{"compound": "Pt3Cd3SnSb", "space_group": "Pm, monoclinic", "system": "-2% biaxial strain in the (100) plane", "method": "PET-OMat-S (machine-learned potential)", "cell volume per atom [A^3/atom]": 21}
{"compound": "ZnCu2SnO5", "space_group": "P3m1, trigonal", "method": "DFT (LDA)", "D(E) averaged from about 0.2 eV below to about 0.2 eV above EF [states/eV per atom]": 0.657, "spin polarization near EF [%]": -6.52, "largest single-site spin moment (m_max) [μB]": 0.067}
{"compound": "NiCu", "space_group": "Cmmm, orthorhombic", "method": "DFT (LDA)", "remark": "doubtful", "D(E) averaged from about 0.2 eV below to about 0.2 eV above EF [states/eV per atom]": 0.888}
{"compound": "Ta2Nb3N5", "space_group": "C2/m", "system": "at 4 GPa", "method": "DFT-r2SCAN", "D(E) averaged from about 0.2 eV below to about 0.2 eV above EF [states/eV per atom]": 0.334}
{"compound": "WS3", "space_group": "P-421m, tetragonal", "system": "at 1 GPa", "method": "PBE+D3(BJ)", "electron effective mass [m₀]": 1.24}
{"compound": "beta-quartz SiO2", "system": "+1.5% shear strain between [11-20] and [1-100]", "method": "non-SCC DFTB (tight binding)", "E_strained − E_unstrained [meV/atom]": 0.508, "shearing stress [GPa]": 0.838}
{"compound": "Ge7S3Se4", "space_group": "R3m, rhombohedral", "system": "R3m order with 29% unlike pairs", "method": "MACE-MPA-0 (machine-learned potential)", "cell volume per atom [A^3/atom]": 22}
{"compound": "ZrTi3Si8", "space_group": "Amm2, orthorhombic", "system": "+1.6% uniaxial strain along [010]", "method": "DFT-r2SCAN", "first-shell Ti bond distance (max.) [Å]": 2.975, "mean strain normal to the load axis [%]": -0.409}